Calculations on rock-salt zirconium(IV) carbide (uniaxially strained by -1% along [111]) with GGA-PBEsol yield a lowest optical-branch frequency at the BZ center (negative for an imaginary mode) of 439.4 cm-1.

Calculations on intermetallic TiPtHg (P4/nmm) with HSE yield a lowest optical-branch frequency at the BZ center (negative for an imaginary mode) of 46.43 cm-1.

Calculations on barium silver gold arsenide (Ba2AgAuAs2) (P-6m2) with SevenNet-0 (machine-learned potential) yield a lowest optical-branch frequency at the BZ center (negative for an imaginary mode) of 44.36 cm-1.

Calculations on Cd3PbTeSSe2 (Cm) with MACE-MPA-0 (machine-learned potential) yield a lowest optical-branch frequency at the BZ center (negative for an imaginary mode) of 36.04 cm-1.

Calculations on intermetallic BaNi2Cu3 (P6/mmm) with GGA-PBEsol yield a lowest optical-branch frequency at the BZ center (negative for an imaginary mode) of 83.66 cm-1, a phonon-limited in-plane resistivity ρab at 300 K of 19.37 μΩ cm, a phonon-induced electrical resistivity in the c direction at 300 K of 17.32 μΩ cm, an electron-phonon mass enhancement parameter λ of 0.261 and an average distance an electron travels between collisions at 300 K of 8.832 nm.

Calculations on SnB2TiSe6 (R-3) with r²SCAN yield a lowest optical-branch frequency at the BZ center (negative for an imaginary mode) of 32.90 cm-1.

Calculations on intermetallic Sr2Bi3 (Immm) with PET-OMat-S (machine-learned potential) yield a lowest optical-branch frequency at the BZ center (negative for an imaginary mode) of 34.01 cm-1.

Calculations on hafnium tantalum niobium carbide (Hf2Ta3NbC6) (P-3m1) with GGA-PBEsol yield a lowest optical-branch frequency at the BZ center (negative for an imaginary mode) of 81.93 cm-1, a phonon-limited in-plane resistivity ρab at 300 K of 22.37 μΩ cm, a phonon-induced electrical resistivity in the c direction at 300 K of 22.63 μΩ cm, an electron-phonon mass enhancement parameter λ of 0.574 and an average distance an electron travels between collisions at 300 K of 5.792 nm.